DFT-r2SCAN run on CoNiZr₂ in Amm2 finished: density = 7.60 g/cc, E_compound − E_competing phases = 49 meV atom⁻¹, cohesive energy = 5.51 eV per atom, total DOS at the Fermi energy = 0.79 per eV per atom
DFT-r2SCAN run on NiPt₈ in I4/mmm finished: density = 20.03 g/cc, E_compound − E_competing phases = -1 meV atom⁻¹, cohesive energy = 5.61 eV per atom, total DOS at the Fermi energy = 1.03 per eV per atom
DFT-r2SCAN run on rocksalt BZr finished: density = 5.72 g/cc, cohesive energy = 6.38 eV per atom, total DOS at the Fermi energy = 0.552 per eV per atom [lab value: density = 6.7 g/cm³ (cubic, theoretical density)]
r2SCAN+rVV10 run on InSbSe₃ in Cmc2₁ finished: density = 5.42 g/cc, E_compound − E_competing phases = 45 meV atom⁻¹, cohesive energy = 3.16 eV per atom [lab value: InSbSe3 (α, orthorhombic): density = 6.16 g/cm³]
DFT-r2SCAN run on GePd₈ in I4/mmm finished: density = 11.51 g/cc, E_compound − E_competing phases = 42 meV atom⁻¹, cohesive energy = 4.24 eV per atom, total DOS at the Fermi energy = 1.16 per eV per atom
HSEsol run on Mg8Sn8Sb15Te in C2 finished: density = 4.74 g/cc, E_compound − E_competing phases = 62 meV atom⁻¹
DFT-r2SCAN run on sulvanite Cu₃S₄V finished: density = 3.95 g/cc, E_compound − E_competing phases = -121 meV atom⁻¹, cohesive energy = 4.23 eV per atom [lab value: density = 4 g/cm³ (sulvanite, specific gravity, natural mineral)]
DFT-r2SCAN run on CeMgNi₄ in F-43m finished: density = 7.86 g/cc, E_compound − E_competing phases = -40 meV atom⁻¹, cohesive energy = 4.38 eV per atom, total DOS at the Fermi energy = 0.28 per eV per atom
DFT-r2SCAN run on GaLa₃OS₅ in Pnma finished: density = 5.00 g/cc, E_compound − E_competing phases = -10 meV atom⁻¹, cohesive energy = 5.58 eV per atom
DFT-r2SCAN run on Y3Pd4 in R-3 finished: density = 7.97 g/cc, E_compound − E_competing phases = -8 meV atom⁻¹, cohesive energy = 5.05 eV per atom, total DOS at the Fermi energy = 0.39 per eV per atom
DFT-r2SCAN run on O₄SbSc in P2/c finished: density = 5.48 g/cc, cohesive energy = 5.55 eV per atom
DFT-r2SCAN run on Rh₃TiZr₂ in P4/mmm finished: density = 8.99 g/cc, E_compound − E_competing phases = 90 meV atom⁻¹, cohesive energy = 6.19 eV per atom, total DOS at the Fermi energy = 0.93 per eV per atom
DFT-r2SCAN run on zincblende AlSb finished: density = 4.19 g/cc, E_compound − E_competing phases = -266 meV atom⁻¹, cohesive energy = 3.33 eV per atom [lab value: density = 4.26 g/cm³ (300 K), cohesive energy = 3.6 eV per atom (enthalpy of atomisation)]
DFT-r2SCAN run on N₃NdTh₂ in Fddd finished: density = 10.44 g/cc, E_compound − E_competing phases = -4 meV atom⁻¹, total DOS at the Fermi energy = 0.31 per eV per atom
rev-vdW-DF2 run on GeAs2Se4 in Cm finished: density = 5.56 g/cc, E_compound − E_competing phases = 6 meV atom⁻¹
DFT-r2SCAN run on Ca₂Ga₂O₅ in Ima2 finished: density = 4.58 g/cc, E_compound − E_competing phases = 9 meV atom⁻¹, cohesive energy = 5.30 eV per atom